Simulation summary

* Zr2IrPtSi2 (space group Pmn21), (010) surface, t_film = 13.1 Å: HSE06 (remark: doubtful: it includes the strain energy of another functional's geometry) surface energy per unit area 2.6 J/m^2
* BaCa2Au2 (space group Cmc21), (010) surface, t_film = 14.6 Å: r²SCAN surface energy per unit area 0.5 J/m^2
* Cr2As (space group P4/nmm), (100) surface, t_film = 5.2 Å: PBEsol+SOC (remark: doubtful) surface energy per unit area 2.0 J/m^2
* Li2TlAsI6 (space group R-3), (11-20) surface, t_film = 10.8 Å: r²SCAN surface energy per unit area 0.1 J/m^2
* GdPdIn (space group P-62m), (10-10) surface, t_film = 13.1 Å: SevenNet-l3i5 (machine-learned potential) surface energy per unit area 0.9 J/m^2
* VSi2O6 (space group C2/c), (001) surface, t_film = 10.0 Å: HSE06 (remark: doubtful: it includes the strain energy of another functional's geometry) surface energy per unit area 1.6 J/m^2
* Ni2AuCu8 (space group C2/m), (001) surface, t_film = 5.5 Å: r²SCAN surface energy per unit area 2.2 J/m^2
* TiNb2Mo6 (space group P-1), (001) surface, t_film = 15.1 Å: HISS (remark: doubtful: it includes the strain energy of another functional's geometry) surface energy per unit area 3.4 J/m^2
* Pb4SnSeTe4 (space group R-3m), (11-20) surface, 4.5 Å film: optB88-vdW (remark: doubtful: it includes the strain energy of another functional's geometry) surface energy per unit area 0.3 J/m^2
* Ca3Au4Ge2 (space group C2/m), (001) surface, 15.9 Å film: optB88-vdW (remark: doubtful: it includes the strain energy of another functional's geometry) surface energy per unit area 0.8 J/m^2
* MgScPtAu (space group F-43m), (110) surface, t_film = 4.6 Å: PBEsol surface energy per unit area 1.2 J/m^2
* vanadium monosulfide (VS) (space group P-6m2), (11-20) surface, t_film = 10.9 Å: MACE-MPA-0 (machine-learned potential) surface energy per unit area 0.9 J/m^2
* Fe2PtNi (space group R-3m), (11-20) surface, t_film = 5.2 Å: MACE-MPA-0 (machine-learned potential) surface energy per unit area 2.0 J/m^2
* NiCu4Al2 (space group Cm), (010) surface, t_film = 5.4 Å: EAM (force field) surface energy per unit area 1.5 J/m^2
* Ti3Co5Al2 (space group P4/mmm), (101) surface, t_film = 11.4 Å: r²SCAN (remark: doubtful) surface energy per unit area 2.8 J/m^2
* PtAg8 (space group I4/mmm), (001) surface, 8.0 Å film: HISS (remark: doubtful: it includes the strain energy of another functional's geometry) surface energy per unit area 1.0 J/m^2
* MnAu3 (space group P63/mmc), (0001) surface, 7.0 Å film: PBEsol (remark: not the ground state) surface energy per unit area 1.1 J/m^2
* Ba2UCuO6 (space group I4/m), (100) surface, t_film = 5.7 Å: PBEsol surface energy per unit area 0.9 J/m^2
* WSb2S (space group C2/m), (110) surface, t_film = 6.3 Å: PBEsol surface energy per unit area 1.0 J/m^2
* BaCeN2 (space group P63/mmc), (11-20) surface, 5.5 Å film: r²SCAN surface energy per unit area 0.9 J/m^2
* MnAl6Si2 (space group P-62m), (10-10) surface, 11.8 Å film: SevenNet-0 (machine-learned potential) surface energy per unit area 0.6 J/m^2
* TiAl2 (space group Pmmn), (010) surface, t_film = 7.5 Å: PET-MAD-S 1.6 (machine-learned potential) surface energy per unit area 1.6 J/m^2
* Pt2Au (space group I4/mmm), (100) surface, 4.2 Å film: PBEsol surface energy per unit area 2.0 J/m^2
* HfPt2Au (space group P4/mmm), (110) surface, t_film = 4.9 Å: HSE06 (remark: doubtful: it includes the strain energy of another functional's geometry) surface energy per unit area 1.4 J/m^2
* In2AlAsSb2 (space group I-4m2), (100) surface, t_film = 4.4 Å: PBEsol surface energy per unit area 0.5 J/m^2
* Au3Ag (space group I4/mmm), (100) surface, t_film = 8.1 Å: EAM (force field) surface energy per unit area 1.0 J/m^2
* ZrV3C4 (space group R-3m), (11-20) surface, t_film = 7.5 Å: HSE12s (remark: doubtful: it includes the strain energy of another functional's geometry) surface energy per unit area 2.9 J/m^2
* V5Se2S2 (space group C2/m), (001) surface, t_film = 12.9 Å: r2SCAN+D3(BJ) (remark: doubtful: it includes the strain energy of another functional's geometry) surface energy per unit area 1.1 J/m^2
* Hg2Zn2SeTe3 (space group P3m1), (11-20) surface, t_film = 8.7 Å: PET-OMAD-S (machine-learned potential) surface energy per unit area 0.2 J/m^2
* Rb5Cl4I (space group I4/mmm), (100) surface, 9.6 Å film: PET-OMat-S (machine-learned potential) surface energy per unit area 0.2 J/m^2
* Ca5Mg4Y (space group P4/mmm), (101) surface, t_film = 3.8 Å: HSE06 (remark: doubtful: it includes the strain energy of another functional's geometry) surface energy per unit area 0.7 J/m^2
* MgY3N (space group R-3c), (10-10) surface, t_film = 3.9 Å: BEEF-vdW (remark: doubtful: it includes the strain energy of another functional's geometry) surface energy per unit area 1.1 J/m^2